HSE06 (relaxed in HSE06) + transition-state theory with r2SCAN prefactors run on O vacancy in amorphous In–Ga–O with a cation ratio In:Ga of 1:5, mean over sites (remark: a learned potential made the glass; not checked against measurements; only 16 of 32 sites gave a value; in r2SCAN it would probably ionise first at most sites; a larger cell would probably lower r2SCAN's barrier at most sites) finished: log10(rate/s⁻¹) at T = 400 °C, vacancy migration by the lowest-barrier single hop, charge 0 = -0.7
HISS + transition-state theory with r2SCAN prefactors run on interstitial F in amorphous In-Zn oxide (In:Zn = 5:1), mean over sites (remark: a learned potential made the glass; not checked against measurements; a lower hop is often missed; one hop doesn't show how mobile it is) finished: lg of the lowest-barrier F migration-hop rate in s⁻¹, charge -1, at 100 °C = -1.2, lg of the lowest-barrier F migration-hop rate in s⁻¹, charge -1, at 250 °C = 2.8, lg of the lowest-barrier F migration-hop rate in s⁻¹, charge -1, at 400 °C = 5.0
HSE06 (relaxed in HSE06) + transition-state theory with r2SCAN prefactors run on interstitial Cl in amorphous In-Ga-Zn-O with an In:Ga:Zn atomic ratio of 10:1:1, mean over sites (remark: a learned potential made the glass; not checked against measurements; a lower hop is often missed; one hop doesn't show how mobile it is) finished: lg of the lowest-barrier Cl migration-hop rate in s⁻¹, charge -1, at 100 °C = -12.0, lg of the lowest-barrier Cl migration-hop rate in s⁻¹, charge -1, at 250 °C = -4.7, lg of the lowest-barrier Cl migration-hop rate in s⁻¹, charge -1, at 400 °C = -0.6
HSE06 (relaxed in HSE06) + transition-state theory with r2SCAN prefactors run on (H2)_i in a-In2O3, mean over sites beside voids (remark: a learned potential made the glass; not checked against measurements) finished: log₁₀(k/s⁻¹) of the lowest-barrier H2 migration hop at 100 °C, q = 0 = 3.0, log₁₀(k/s⁻¹) of the lowest-barrier H2 migration hop at 250 °C, q = 0 = 5.7, log₁₀(k/s⁻¹) of the lowest-barrier H2 migration hop at 400 °C, q = 0 = 7.2
HSE06 + transition-state theory with r2SCAN prefactors run on H at an O vacancy site in amorphous In Hf oxide with In and Hf in the atomic ratio 5:1, mean over sites (remark: a learned potential made the glass; not checked against measurements; in r2SCAN it would probably ionise first at some sites) finished: log10(k/s⁻¹) for the lowest-barrier M–H → hydroxyl conversion at 100 °C, q = +1 = -2.5, log10(k/s⁻¹) for the lowest-barrier M–H → hydroxyl conversion at 250 °C, q = +1 = 1.9, log10(k/s⁻¹) for the lowest-barrier M–H → hydroxyl conversion at 400 °C, q = +1 = 4.4
r2SCAN + transition-state theory run on an interstitial O2 molecule in amorphous In-Ga-Zn oxide (In:Ga:Zn = 3:2:1), mean over sites beside voids (remark: a learned potential made the glass; not checked against measurements; it may sooner change its charge at most sites; a lower hop is often missed; one hop doesn't show how mobile it is) finished: log₁₀(k/s⁻¹) of the lowest-barrier O2 migration hop at 100 °C, q = 0 = -12.6, log₁₀(k/s⁻¹) of the lowest-barrier O2 migration hop at 250 °C, q = 0 = -5.5, log₁₀(k/s⁻¹) of the lowest-barrier O2 migration hop at 400 °C, q = 0 = -1.6
DD-PBE0 + transition-state theory with r2SCAN prefactors run on O vacancy filled by one H in amorphous In-Ga-Mg oxide, In:Ga:Mg atomic ratio 1:1:1, mean over sites (remark: a learned potential made the glass; not checked against measurements) finished: base-10 logarithm of the transition-state-theory rate (per second) of the lowest-barrier H hop between metal neighbors, q = +1, 100 °C = -9.8, base-10 logarithm of the transition-state-theory rate (per second) of the lowest-barrier H hop between metal neighbors, q = +1, 250 °C = -3.1, base-10 logarithm of the transition-state-theory rate (per second) of the lowest-barrier H hop between metal neighbors, q = +1, 400 °C = 0.6
HSE06 + transition-state theory with r2SCAN prefactors run on an O vacancy in amorphous In-Nb oxide (In:Nb = 5:1), mean over sites (remark: a learned potential made the glass; not checked against measurements; only 5 of 12 sites gave a value; in r2SCAN it would probably ionise first at most sites; a larger cell would probably lower r2SCAN's barrier at most sites) finished: log10(rate/s⁻¹) at T = 100 °C, vacancy migration by the lowest-barrier single hop, charge 0 = -7.3, log10(rate/s⁻¹) at T = 250 °C, vacancy migration by the lowest-barrier single hop, charge 0 = -1.4, log10(rate/s⁻¹) at T = 400 °C, vacancy migration by the lowest-barrier single hop, charge 0 = 2.0
HSE06 (relaxed in HSE06) + transition-state theory with r2SCAN prefactors run on single Cl-for-O substitution in an amorphous oxide with cation composition In:Ga:Zn = 1:3:2, mean over sites (remark: a learned potential made the glass; not checked against measurements; a lower hop is often missed; one hop doesn't show how mobile it is) finished: lg of the lowest-barrier Cl migration-hop rate in s⁻¹, charge +1, at 100 °C = -5.9, lg of the lowest-barrier Cl migration-hop rate in s⁻¹, charge +1, at 250 °C = -0.5, lg of the lowest-barrier Cl migration-hop rate in s⁻¹, charge +1, at 400 °C = 2.5
HISS + transition-state theory with r2SCAN prefactors run on O vacancy in amorphous In–Ti–O with a cation ratio In:Ti of 5:1, mean over sites (remark: a learned potential made the glass; not checked against measurements; leaves out hops that are too fast for the theory, which lowers the mean) finished: log10(rate/s⁻¹) at T = 400 °C, vacancy migration by the lowest-barrier single hop, charge +2 = 8.3
HISS + transition-state theory with r2SCAN prefactors run on O vacancy in amorphous Ga–Sn–O with a cation ratio Ga:Sn of 1:1, mean over sites (remark: a learned potential made the glass; not checked against measurements) finished: log10(rate/s⁻¹) at T = 100 °C, vacancy migration by the lowest-barrier single hop, charge +2 = 2.0, log10(rate/s⁻¹) at T = 250 °C, vacancy migration by the lowest-barrier single hop, charge +2 = 5.1, log10(rate/s⁻¹) at T = 400 °C, vacancy migration by the lowest-barrier single hop, charge +2 = 6.9
HSE06 (relaxed in HSE06) + transition-state theory with r2SCAN prefactors run on interstitial H in amorphous In-Ga-Zn-O with an In:Ga:Zn atomic ratio of 2:1:1, mean over sites (remark: a learned potential made the glass; not checked against measurements; in r2SCAN it would probably ionise first at some sites) finished: base-10 logarithm of the transition-state-theory rate (per second) of the lowest-barrier H hop between metal neighbors, q = -1, 100 °C = 2.7
HISS + transition-state theory with r2SCAN prefactors run on interstitial H in amorphous In-Mg-Zn-O with an In:Mg:Zn atomic ratio of 3:1:2, mean over sites (remark: a learned potential made the glass; not checked against measurements) finished: base-10 logarithm of the transition-state-theory rate (per second) of the lowest-barrier proton migration step to another O, q = +1, 100 °C = 6.1, base-10 logarithm of the transition-state-theory rate (per second) of the lowest-barrier proton migration step to another O, q = +1, 250 °C = 7.9, base-10 logarithm of the transition-state-theory rate (per second) of the lowest-barrier proton migration step to another O, q = +1, 400 °C = 9.0
DD-PBE0 + transition-state theory with r2SCAN prefactors run on interstitial H in amorphous In-Al-Zn-O with an In:Al:Zn atomic ratio of 3:1:2, mean over sites (remark: a learned potential made the glass; not checked against measurements; leaves out hops that are too fast for the theory, which lowers the mean) finished: base-10 logarithm of the transition-state-theory rate (per second) of the lowest-barrier proton migration step to another O, q = +1, 100 °C = 4.2, base-10 logarithm of the transition-state-theory rate (per second) of the lowest-barrier proton migration step to another O, q = +1, 250 °C = 6.7, base-10 logarithm of the transition-state-theory rate (per second) of the lowest-barrier proton migration step to another O, q = +1, 400 °C = 8.2
HISS + transition-state theory with r2SCAN prefactors run on interstitial H in amorphous Ga-Sn-Zn-O with an Ga:Sn:Zn atomic ratio of 1:2:4, mean over sites (remark: a learned potential made the glass; not checked against measurements) finished: base-10 logarithm of the transition-state-theory rate (per second) of the lowest-barrier H hop between metal neighbors, q = -1, 100 °C = 0.5, base-10 logarithm of the transition-state-theory rate (per second) of the lowest-barrier H hop between metal neighbors, q = -1, 250 °C = 4.3, base-10 logarithm of the transition-state-theory rate (per second) of the lowest-barrier H hop between metal neighbors, q = -1, 400 °C = 6.3
HISS + transition-state theory with r2SCAN prefactors run on oxygen vacancy in 2:1:2 amorphous In-Ga-Zn oxide (In:Ga:Zn cation ratio), mean over sites (remark: a learned potential made the glass; not checked against measurements) finished: log10(rate/s⁻¹) at T = 100 °C, vacancy migration by the lowest-barrier single hop, charge +2 = 3.7, log10(rate/s⁻¹) at T = 250 °C, vacancy migration by the lowest-barrier single hop, charge +2 = 6.4
DD-PBE0 + transition-state theory with r2SCAN prefactors run on interstitial H in amorphous In-Ta oxide (In:Ta = 5:1), mean over sites (remark: a learned potential made the glass; not checked against measurements) finished: base-10 logarithm of the transition-state-theory rate (per second) of the lowest-barrier proton migration step to another O, q = +1, 100 °C = 5.5, base-10 logarithm of the transition-state-theory rate (per second) of the lowest-barrier proton migration step to another O, q = +1, 250 °C = 7.6
HSE06 + transition-state theory with r2SCAN prefactors run on H at an O vacancy site in amorphous In Y oxide with In and Y in the atomic ratio 5:1, mean over sites (remark: a learned potential made the glass; not checked against measurements; in r2SCAN it would probably ionise first at some sites) finished: log10(k/s⁻¹) for the lowest-barrier M–H → hydroxyl conversion at 100 °C, q = +1 = -1.5, log10(k/s⁻¹) for the lowest-barrier M–H → hydroxyl conversion at 250 °C, q = +1 = 2.7, log10(k/s⁻¹) for the lowest-barrier M–H → hydroxyl conversion at 400 °C, q = +1 = 5.1
DD-PBE0 + transition-state theory with r2SCAN prefactors run on oxygen vacancy in 3:1:2 amorphous In-Sn-Zn oxide (In:Sn:Zn cation ratio), mean over sites (remark: a learned potential made the glass; not checked against measurements; only 6 of 24 sites gave a value; in r2SCAN it would probably ionise first at most sites; a larger cell would probably lower r2SCAN's barrier at most sites) finished: log10(rate/s⁻¹) at T = 100 °C, vacancy migration by the lowest-barrier single hop, charge 0 = -8.8, log10(rate/s⁻¹) at T = 250 °C, vacancy migration by the lowest-barrier single hop, charge 0 = -2.4, log10(rate/s⁻¹) at T = 400 °C, vacancy migration by the lowest-barrier single hop, charge 0 = 1.2
DD-PBE0 + transition-state theory with r2SCAN prefactors run on H_i in amorphous InGaZnO4, mean over sites (remark: a learned potential made the glass; not checked against measurements; leaves out hops that are too fast for the theory, which lowers the mean) finished: base-10 logarithm of the transition-state-theory rate (per second) of the lowest-barrier proton migration step to another O, q = +1, 400 °C = 8.3
HISS + transition-state theory with r2SCAN prefactors run on a-Ga-Zn-O (Ga:Zn = 2:1) containing an H_i defect, mean over sites (remark: a learned potential made the glass; not checked against measurements) finished: log10(k/s⁻¹) for the lowest-barrier M–H → hydroxyl conversion at 100 °C, q = -1 = -9.7, log10(k/s⁻¹) for the lowest-barrier M–H → hydroxyl conversion at 400 °C, q = -1 = 0.5
DD-PBE0 + transition-state theory with r2SCAN prefactors run on H at an O vacancy site in amorphous In Al oxide with In and Al in the atomic ratio 2:1, mean over sites (remark: a learned potential made the glass; not checked against measurements; in r2SCAN it would probably ionise first at some sites) finished: base-10 logarithm of the transition-state-theory rate (per second) of the lowest-barrier H hop between metal neighbors, q = +1, 100 °C = -3.2, base-10 logarithm of the transition-state-theory rate (per second) of the lowest-barrier H hop between metal neighbors, q = +1, 250 °C = 1.5, base-10 logarithm of the transition-state-theory rate (per second) of the lowest-barrier H hop between metal neighbors, q = +1, 400 °C = 4.1
HISS + transition-state theory with r2SCAN prefactors run on a-In-Zn-O (In:Zn = 2:1) containing an O_i defect, mean over sites (remark: a learned potential made the glass; not checked against measurements; it may sooner change its charge at most sites; a lower hop is often missed) finished: decimal logarithm of the lowest-barrier hop rate per second for the O–O dimer bond shifting to another pair of O, charge 0, at 100 °C = -10.7, decimal logarithm of the lowest-barrier hop rate per second for the O–O dimer bond shifting to another pair of O, charge 0, at 250 °C = -3.8, decimal logarithm of the lowest-barrier hop rate per second for the O–O dimer bond shifting to another pair of O, charge 0, at 400 °C = 0.1
HSE06 + transition-state theory with r2SCAN prefactors run on interstitial O in amorphous In-Ga-Zn-O with an In:Ga:Zn atomic ratio of 2:1:3, mean over sites (remark: a learned potential made the glass; not checked against measurements; it may sooner change its charge at some sites; a lower hop is often missed) finished: lg of the lowest-barrier migration-hop rate of the surplus oxide ion in s⁻¹, charge -2, at 100 °C = -0.3, lg of the lowest-barrier migration-hop rate of the surplus oxide ion in s⁻¹, charge -2, at 250 °C = 3.5, lg of the lowest-barrier migration-hop rate of the surplus oxide ion in s⁻¹, charge -2, at 400 °C = 5.6